Calculated properties

1. hydrogen interstitial (H_i) in amorphous Ga-Zn oxide with Ga:Zn = 5:1, Δμ = 0 relative to ½H2, EF = CBM, sample 4 with 174 atoms: DD-PBE0 (remark: a learned potential made the glass; the activation energy is too high, to judge by measurements) lowest formation energy plus long-range migration barrier (charge +1) 1.76 eV
2. amorphous InGaZnO4 (cooled at 270 K/ps), Ga atom (bonded to 4 O; 2.60 Å from the defect) at interstitial H (charge +1; as a hydroxyl; nearest metals Zn at 2.4 Å, In at 2.6 Å, Ga at 2.6 Å, In at 2.8 Å and In at 2.9 Å): r²SCAN (remark: such values missed their lab check; a learned potential made the glass) quadrupole coupling C_Q of ⁷¹Ga 17.4 MHz, field-gradient asymmetry η 0.55
3. the reaction Al(CH3)2Cl* → Al(CH3)2* + Cl* on Al-terminated Al3Ti(110): harmonic transition-state theory on r2SCAN+rVV10//rev-vdW-DF2 (remark: the same calculation in rev-vdW-DF2 missed its lab check on barriers; only an estimate, as no saddle converged) log10 of the backward rate constant in s⁻¹ (300 °C, per site at unit coverages) 12.0, log10 of the reaction probability per collision from the gas (300 °C) 0.0
4. wet-etch step in which aqueous F⁻ breaks the Si-C bond of the SiC or SiCO model cluster Si(OH)3-CH2SiH3, plus 3 explicit H2O, etchant conc. 1 M, proceeding associatively: r2SCAN-D4/SMD//B3LYP-D4 (remark: this method missed its lab check) Gibbs energy barrier at 25 °C (largest rise from the reactants or any minimum reached first) 125.7 kJ/mol, log10 of the Eyring rate per bond in s⁻¹ (25 °C, 1 mol/L of etchant) -9.2
5. the gas-phase reaction Y(OiPr)3 + H2O → Y(OH)(OiPr)2 + iPrOH: CCSD(T)//PBE0-D3(BJ) (remark: not checked against measurements) reaction enthalpy at 298 K 10.1 kJ/mol
6. gaseous tetrakis(diethylamido)zirconium (Zr(NEt2)4), C atom (bonded to 3 H and C; one of 8 alike), isolated molecule: r2SCAN ΔSCF on r2SCAN+rVV10 geometries (remark: its lab check passed, but lacked some of these elements) core-level C 1s binding energy (from the vacuum level, calibrated to one measured line) 289.95 eV, core-level C 1s binding-energy shift (relative to C bonded to 4 H in gaseous CH4) -0.89 eV, initial-state part of the C 1s shift (relative to C bonded to 4 H in gaseous CH4) 0.09 eV, final-state (screening) part of the C 1s shift (relative to C bonded to 4 H in gaseous CH4) -0.98 eV
7. clean Si(001)-2×1, strained by −1.5% in its plane, reaction In (second layer) + Si (top layer) → In (top layer) + Si (second layer) (direct exchange between the top two layers; the two bonded atoms swap places directly, with no adatom or vacancy to help), 2.29 nm² cell: r2SCAN+rVV10 (remark: not checked against measurements; its electronic state is in doubt; the surface rearranged as it relaxed) reverse barrier 1.57 eV
8. gas-phase dissociative electron attachment e⁻ + AsEt → As⁻ + C2H5: CCSD(T)//ωB97X-D3(BJ) (remark: not checked against measurements) thermochemical threshold energy at 0 K 1.43 eV